Relaxed structures from a DFT study of Ga on B's site at the perfect screw dislocation in BN (F-43m)

They can include metastable forms and reference structures, such as a clean host or a free molecule. Learned potentials proposed many of the starting structures, and made any amorphous part.

The defect in the dipole's cell (B287GaN288), relaxed in r2SCAN:
576
Lattice="13.5706 -12.5353 1.2763 13.1723 12.5353 -1.2763 0 0 10.2107" pbc="T T T"
N 7.886 5.987 -0.6
B 9.381 6.489 -0.472
N 10.878 3.883 -0.351
N 16.782 6.034 -0.361
B 18.261 6.567 -0.438
N 9.385 8.029 -0.446
N 15.314 3.934 -0.276
B 12.353 4.419 -0.309
B 16.782 4.476 -0.333
N 12.347 5.982 -0.332
B 13.82 6.521 -0.309
N 13.815 8.084 -0.283
B 10.858 8.57 -0.334
B 15.284 8.624 -0.279
N 13.868 1.824 -0.157
B 15.322 2.369 -0.193
N 10.859 10.128 -0.247
N 15.267 10.19 -0.2
B 12.312 10.678 -0.167
N 12.467 -0.29 0.029
B 9.504 0.195 0.008
B 25.121 0.227 -0.001
B 2.743 0.286 0.022
B 13.903 0.255 -0.02
B 16.897 -1.821 0.192
N 8.15 -0.384 0.243
B 7.047 0.389 0.243
N 2.708 1.852 0.167
N 11.044 -2.398 0.25
B 4.158 2.398 0.251
N 4.159 3.951 0.34
B 19.948 -3.908 0.517
N 19.94 -2.344 0.471
B 8.082 -1.856 0.478
N 7.129 1.864 0.508
B 22.038 2.4 0.485
N 22.038 3.944 0.503
B 5.637 4.473 0.459
B 7.13 6.526 0.608
N 20.519 2.1 0.718
B 6.574 -3.893 0.762
N 6.572 -2.332 0.811
B 21.555 -1.947 0.833
Ga 20.437 0.339 0.804
B 8.648 2.33 0.794
N 8.64 3.89 0.767
B 19.001 4.501 0.813
N 19.008 6.044 0.791
N 5.086 -4.412 0.861
N 17.527 3.961 0.931
B 10.13 4.406 0.869
N 10.125 5.962 0.851
B 11.603 6.496 0.924
B 16.037 6.548 0.94
B 17.523 2.403 1.021
N 13.1 3.905 0.999
B 14.569 4.446 0.992
N 14.564 6.009 0.966
N 11.602 8.055 0.954
N 16.032 8.111 0.964
B 13.07 8.597 1.006
B 3.551 -1.804 1.082
N 21.776 -0.581 1.107
N 11.658 1.797 1.079
N 16.069 1.853 1.106
B 13.115 2.339 1.079
N 13.059 10.161 1.087
B 14.513 10.706 1.121
N 25.864 -0.29 1.245
N 10.286 -0.318 1.341
N 14.652 -0.263 1.298
N 18.864 -0.304 1.319
N 3.499 -0.233 1.252
B 22.976 0.14 1.284
B 11.711 0.225 1.264
B 0.554 0.256 1.292
B 4.922 0.325 1.332
B 16.084 0.283 1.252
B 14.695 -1.833 1.432
N 11.869 -10.733 1.469
B 13.322 -10.192 1.472
B 13.261 -3.936 1.548
N 13.245 -2.374 1.468
B 10.295 -1.877 1.524
N 4.906 1.879 1.525
N 13.303 -8.627 1.552
B 14.769 -8.091 1.559
N 14.761 -6.53 1.586
B 11.802 -6.026 1.63
B 16.232 -5.997 1.611
N 11.796 -4.47 1.602
N 16.219 -4.441 1.589
B 17.69 -3.917 1.632
N 17.652 -2.367 1.554
B 19.103 -1.831 1.577
N 22.798 1.782 1.598
B 10.339 -8.099 1.683
N 10.328 -6.546 1.704
N 8.835 -2.415 1.699
B 6.365 2.41 1.709
N 19.211 -6.514 1.76
B 8.828 -3.945 1.77
N 6.388 3.943 1.785
B 7.329 -5.987 1.945
N 20.704 -4.46 1.881
B 21.259 4.464 1.875
N 7.329 -4.436 1.954
N 19.749 3.983 2.05
B 7.885 4.435 1.956
N 7.886 5.986 1.955
B 22.218 -3.995 2.083
B 19.741 2.452 2.101
B 9.382 6.485 2.088
B 18.261 6.566 2.118
N 9.387 8.023 2.119
B 4.335 -3.891 2.198
N 22.242 -2.495 2.171
B 5.786 -1.791 2.248
N 9.426 1.777 2.229
N 10.879 3.883 2.203
B 12.353 4.419 2.244
B 16.782 4.475 2.221
N 12.348 5.981 2.221
N 16.782 6.034 2.193
B 13.82 6.521 2.244
B 10.86 8.566 2.225
N 4.318 -2.323 2.279
B 23.693 -1.903 2.325
N 18.274 1.88 2.29
B 10.894 2.315 2.282
N 15.314 3.933 2.277
N 13.815 8.084 2.27
B 15.284 8.624 2.275
N 10.862 10.122 2.315
N 13.869 1.824 2.397
B 15.323 2.369 2.36
N 15.267 10.19 2.354
B 12.313 10.675 2.391
N 1.306 -0.261 2.53
N 23.72 -0.328 2.517
N 5.696 -0.204 2.532
B 13.903 0.255 2.537
B 18.238 0.305 2.506
N 12.467 -0.29 2.583
N 16.821 -0.24 2.591
B 9.504 0.195 2.561
B 25.118 0.222 2.578
B 2.743 0.286 2.576
N 14.078 -10.71 2.707
B 15.53 -10.167 2.743
B 12.496 -1.856 2.722
B 16.9 -1.819 2.749
N 2.709 1.853 2.72
B 11.098 -10.217 2.823
N 15.517 -8.604 2.825
N 14.007 -4.453 2.837
B 15.473 -3.919 2.832
N 11.044 -2.398 2.804
N 15.448 -2.354 2.754
N 8.15 -0.384 2.796
B 7.047 0.389 2.796
B 4.159 2.399 2.804
N 11.082 -8.642 2.902
B 12.554 -8.112 2.861
B 16.984 -8.066 2.881
N 12.545 -6.549 2.886
N 16.981 -6.51 2.911
B 14.017 -6.015 2.862
B 11.05 -3.952 2.89
N 4.16 3.953 2.893
B 9.577 -6.024 3.027
B 18.462 -5.985 2.988
N 9.574 -4.478 3.005
N 18.455 -4.428 2.969
N 19.939 -2.349 3.019
B 8.082 -1.856 3.031
B 22.028 2.331 3.021
B 5.638 4.475 3.012
B 19.946 -3.908 3.068
N 7.129 1.864 3.06
N 22.011 3.9 3.057
N 8.083 -6.525 3.154
B 7.132 6.531 3.161
B 6.574 -3.893 3.316
B 21.459 -1.876 3.35
N 20.502 1.867 3.294
B 8.649 2.33 3.347
N 8.641 3.89 3.32
N 19.008 6.04 3.348
N 5.086 -4.412 3.415
N 6.572 -2.332 3.365
B 10.13 4.406 3.423
B 19.005 4.492 3.366
N 10.126 5.962 3.406
N 17.527 3.958 3.484
B 14.569 4.446 3.544
N 14.565 6.009 3.518
B 11.604 6.495 3.479
B 16.038 6.548 3.493
N 11.603 8.054 3.509
N 16.033 8.11 3.517
B 3.552 -1.804 3.635
N 21.522 -0.387 3.574
B 20.413 0.386 3.57
N 11.658 1.797 3.632
B 13.115 2.339 3.632
B 17.526 2.401 3.568
N 13.101 3.905 3.551
B 13.071 8.596 3.56
N 13.059 10.16 3.641
N 16.071 1.853 3.659
B 14.513 10.706 3.675
N 25.865 -0.291 3.809
N 3.498 -0.233 3.805
N 19.057 -0.21 3.843
B 11.711 0.224 3.818
B 22.887 0.192 3.816
B 16.087 0.282 3.81
N 10.286 -0.319 3.894
N 14.653 -0.263 3.857
B 0.554 0.256 3.85
B 4.922 0.325 3.885
N 11.867 -10.735 4.026
B 13.322 -10.193 4.025
N 13.245 -2.374 4.023
B 14.697 -1.832 3.987
N 13.303 -8.627 4.106
B 14.77 -8.089 4.112
N 14.763 -6.527 4.139
N 16.228 -4.43 4.142
B 13.261 -3.937 4.102
N 17.682 -2.331 4.103
B 10.295 -1.877 4.077
B 19.153 -1.798 4.129
N 22.8 1.78 4.147
N 4.906 1.88 4.077
B 10.329 -8.12 4.235
B 11.799 -6.032 4.183
B 16.236 -5.992 4.164
N 11.794 -4.474 4.156
B 17.705 -3.901 4.183
N 10.32 -6.559 4.257
N 19.212 -6.511 4.313
B 8.828 -3.946 4.324
N 8.835 -2.416 4.252
B 6.366 2.41 4.262
N 6.388 3.945 4.337
N 20.704 -4.45 4.432
B 21.255 4.443 4.421
B 7.328 -5.99 4.5
N 7.329 -4.437 4.508
B 7.886 4.436 4.508
N 7.886 5.991 4.506
B 22.204 -3.959 4.619
N 19.757 3.95 4.589
B 9.378 6.495 4.634
N 22.21 -2.422 4.692
B 19.734 2.413 4.656
N 16.782 6.032 4.745
B 18.262 6.563 4.669
N 9.379 8.047 4.66
B 4.336 -3.892 4.751
N 4.318 -2.323 4.832
B 5.786 -1.791 4.8
N 9.426 1.777 4.781
N 18.273 1.881 4.847
B 10.894 2.315 4.834
N 10.879 3.882 4.755
N 15.314 3.933 4.83
B 12.353 4.418 4.797
B 16.782 4.473 4.772
N 12.348 5.981 4.774
B 13.821 6.52 4.796
N 13.816 8.083 4.822
B 10.856 8.575 4.772
B 15.285 8.623 4.827
B 23.673 -1.883 4.864
N 13.869 1.824 4.949
B 15.324 2.369 4.912
N 10.85 10.134 4.86
N 15.268 10.19 4.906
B 12.306 10.678 4.939
N 23.661 -0.32 5.045
B 18.285 0.324 5.041
N 1.305 -0.261 5.084
N 12.467 -0.29 5.137
N 5.697 -0.204 5.084
N 16.86 -0.235 5.128
B 9.503 0.195 5.114
B 25.092 0.225 5.119
B 2.743 0.286 5.129
B 13.905 0.255 5.09
N 14.077 -10.71 5.261
B 15.53 -10.166 5.296
N 15.459 -2.348 5.305
B 12.496 -1.857 5.275
B 16.917 -1.808 5.298
N 8.15 -0.385 5.348
B 7.047 0.389 5.348
N 2.708 1.853 5.273
B 11.097 -10.217 5.374
N 15.517 -8.603 5.378
B 12.553 -8.113 5.413
B 16.985 -8.065 5.433
N 12.545 -6.55 5.438
B 14.018 -6.014 5.414
N 14.01 -4.451 5.389
B 11.049 -3.955 5.443
B 15.479 -3.914 5.384
N 11.044 -2.399 5.357
B 4.159 2.399 5.356
N 4.16 3.953 5.446
N 11.078 -8.646 5.454
N 16.983 -6.507 5.463
B 18.464 -5.982 5.54
N 18.459 -4.421 5.521
B 9.573 -6.031 5.579
N 9.573 -4.483 5.557
B 19.948 -3.903 5.622
N 19.945 -2.339 5.576
B 8.082 -1.857 5.584
N 7.129 1.865 5.613
B 22.023 2.333 5.577
N 22.011 3.897 5.61
B 5.638 4.475 5.565
N 8.082 -6.537 5.705
B 7.133 6.532 5.713
B 6.574 -3.895 5.868
N 6.571 -2.333 5.917
B 21.455 -1.862 5.913
N 20.499 1.866 5.857
B 8.649 2.33 5.899
N 8.641 3.891 5.871
B 19.007 4.482 5.913
N 19.01 6.034 5.894
N 5.086 -4.413 5.968
N 17.528 3.956 6.035
B 10.13 4.407 5.973
N 10.125 5.965 5.953
B 11.604 6.497 6.028
B 16.037 6.547 6.044
B 20.417 0.39 6.128
B 17.524 2.402 6.122
N 13.1 3.905 6.104
B 14.568 4.446 6.097
N 14.564 6.009 6.071
N 11.602 8.056 6.056
N 16.033 8.111 6.069
B 13.071 8.597 6.109
B 3.553 -1.804 6.187
N 21.522 -0.386 6.154
N 11.658 1.797 6.184
N 16.073 1.853 6.21
B 13.115 2.34 6.184
N 13.06 10.161 6.188
B 14.514 10.706 6.224
N 10.286 -0.319 6.446
N 14.663 -0.262 6.404
N 25.848 -0.29 6.353
N 3.5 -0.232 6.357
N 19.064 -0.204 6.401
B 11.711 0.224 6.37
B 22.878 0.195 6.376
B 0.547 0.256 6.398
B 4.923 0.325 6.437
B 16.103 0.285 6.354
B 14.703 -1.83 6.537
N 11.861 -10.736 6.577
B 13.32 -10.195 6.577
N 13.248 -2.373 6.574
B 10.295 -1.878 6.629
N 4.906 1.88 6.63
N 13.301 -8.628 6.658
B 14.77 -8.09 6.664
N 14.763 -6.527 6.691
B 11.799 -6.033 6.735
B 16.237 -5.991 6.717
N 11.794 -4.474 6.708
N 16.23 -4.428 6.694
B 13.263 -3.937 6.654
B 17.707 -3.899 6.737
N 17.687 -2.327 6.657
B 19.155 -1.795 6.687
N 22.799 1.782 6.701
B 10.328 -8.121 6.788
N 10.32 -6.561 6.809
N 8.834 -2.418 6.804
B 6.366 2.41 6.814
N 19.213 -6.509 6.865
B 8.827 -3.948 6.876
N 6.388 3.944 6.889
B 7.328 -5.995 7.049
N 20.704 -4.448 6.984
B 21.256 4.446 6.973
N 7.329 -4.44 7.058
N 19.756 3.955 7.138
B 7.885 4.436 7.06
N 7.886 5.989 7.057
B 22.203 -3.957 7.17
N 22.209 -2.418 7.248
B 19.733 2.422 7.206
B 9.38 6.491 7.182
B 18.261 6.566 7.217
N 9.384 8.034 7.204
B 4.335 -3.891 7.302
N 9.426 1.778 7.333
N 10.878 3.884 7.307
B 12.353 4.419 7.348
B 16.781 4.474 7.324
N 12.348 5.982 7.325
N 16.782 6.033 7.296
B 13.82 6.521 7.348
B 10.86 8.572 7.321
N 4.318 -2.322 7.384
B 23.673 -1.881 7.416
B 5.786 -1.791 7.352
N 18.272 1.884 7.401
B 10.893 2.315 7.386
N 15.313 3.933 7.381
N 13.815 8.084 7.374
B 15.284 8.624 7.379
N 10.862 10.13 7.405
N 13.869 1.824 7.5
B 15.323 2.37 7.464
N 15.267 10.19 7.458
B 12.315 10.678 7.486
N 1.306 -0.261 7.631
N 23.657 -0.317 7.599
N 5.697 -0.204 7.637
B 13.905 0.255 7.638
B 18.278 0.332 7.589
N 12.467 -0.29 7.686
N 16.859 -0.233 7.678
B 9.503 0.195 7.666
B 25.093 0.227 7.67
B 2.744 0.286 7.679
N 14.075 -10.711 7.812
B 15.529 -10.167 7.847
B 12.496 -1.856 7.825
N 2.709 1.853 7.824
B 11.096 -10.216 7.927
N 15.516 -8.603 7.93
N 14.01 -4.451 7.941
B 15.479 -3.914 7.936
N 11.044 -2.399 7.908
N 15.459 -2.347 7.857
B 16.917 -1.808 7.851
N 8.15 -0.384 7.901
B 7.047 0.389 7.901
B 4.159 2.399 7.908
N 11.078 -8.646 8.007
B 12.553 -8.113 7.966
B 16.985 -8.065 7.986
N 12.545 -6.549 7.99
N 16.983 -6.507 8.016
B 14.018 -6.014 7.967
B 11.049 -3.955 7.994
N 4.159 3.952 7.998
B 9.574 -6.03 8.131
B 18.464 -5.983 8.093
N 9.573 -4.482 8.109
N 18.459 -4.422 8.074
N 19.946 -2.342 8.133
B 8.082 -1.857 8.136
B 22.027 2.341 8.131
B 5.638 4.474 8.117
B 19.949 -3.907 8.177
N 7.129 1.864 8.165
N 22.013 3.903 8.163
N 8.082 -6.535 8.256
B 7.132 6.528 8.266
B 6.574 -3.894 8.419
N 20.5 1.88 8.404
N 8.641 3.89 8.424
N 19.007 6.047 8.441
N 5.086 -4.412 8.517
N 6.572 -2.333 8.469
B 21.458 -1.877 8.483
B 8.648 2.33 8.452
B 10.13 4.407 8.525
B 19 4.505 8.458
N 10.125 5.963 8.506
B 20.407 0.404 8.647
N 17.526 3.96 8.586
B 14.568 4.446 8.649
N 14.564 6.009 8.623
B 11.603 6.497 8.581
B 16.037 6.548 8.597
N 11.602 8.056 8.609
N 16.032 8.111 8.621
B 3.552 -1.804 8.739
N 21.514 -0.377 8.739
N 11.658 1.797 8.737
B 13.115 2.34 8.736
B 17.522 2.403 8.678
N 13.1 3.906 8.656
B 13.07 8.597 8.662
N 13.059 10.161 8.742
N 16.069 1.854 8.761
B 14.513 10.706 8.778
N 14.653 -0.262 8.95
N 25.866 -0.289 8.895
N 3.499 -0.233 8.909
B 11.711 0.225 8.921
B 22.897 0.204 8.943
B 0.556 0.256 8.945
B 16.087 0.284 8.902
N 10.286 -0.319 8.998
N 19.056 -0.207 8.962
B 4.922 0.325 8.989
N 11.862 -10.735 9.129
B 13.321 -10.194 9.129
N 13.245 -2.374 9.125
B 14.697 -1.832 9.087
N 13.302 -8.628 9.21
B 14.77 -8.09 9.216
N 14.763 -6.527 9.244
N 16.228 -4.43 9.247
B 13.262 -3.937 9.206
N 17.682 -2.33 9.211
B 10.295 -1.877 9.181
N 4.906 1.879 9.182
B 10.33 -8.117 9.341
B 11.8 -6.031 9.287
B 16.236 -5.993 9.269
N 11.794 -4.473 9.26
B 17.705 -3.903 9.291
B 19.155 -1.813 9.25
N 22.804 1.791 9.255
N 10.321 -6.558 9.362
N 19.212 -6.513 9.417
B 8.828 -3.945 9.427
N 8.835 -2.416 9.356
B 6.365 2.41 9.367
N 6.388 3.943 9.442
N 20.705 -4.455 9.535
B 21.261 4.467 9.524
B 7.329 -5.987 9.6
N 7.33 -4.436 9.61
B 7.885 4.435 9.613
B 22.215 -3.978 9.713
B 19.728 2.492 9.746
N 19.746 4.001 9.673
N 22.234 -2.466 9.78
B 4.335 -3.891 9.855
N 4.318 -2.323 9.936
B 5.786 -1.791 9.905
N 9.426 1.778 9.886
B 10.894 2.315 9.939
B 23.695 -1.889 9.958
N 18.269 1.886 9.958
N 23.719 -0.32 10.127
N 1.306 -0.261 10.184
N 5.696 -0.204 10.189
N 16.816 -0.238 10.215
B 18.223 0.304 10.156
N 14.078 -10.71 10.363
B 15.53 -10.167 10.4
N 15.448 -2.353 10.408
B 12.496 -1.856 10.378
B 11.101 -10.212 10.481
N 15.516 -8.604 10.483
B 12.554 -8.111 10.518
B 16.984 -8.067 10.538
N 12.545 -6.548 10.542
B 14.017 -6.015 10.519
N 14.007 -4.453 10.494
B 11.05 -3.952 10.547
B 15.473 -3.92 10.489
N 11.082 -8.64 10.559
N 16.981 -6.51 10.568
B 18.462 -5.986 10.645
N 18.456 -4.429 10.626
B 9.577 -6.022 10.684
N 9.575 -4.477 10.661
N 8.085 -6.522 10.807
